Formula & Symmetry & Method & Remark & Enthalpy of mixing ΔH_mix from the Cmmm end members TiV5 and ZrV5 [meV per atom] \\
\hline
V10TiZr & #12 & r2SCAN & doubtful: the cell and its end members may not have kept one structure & 3.467 \\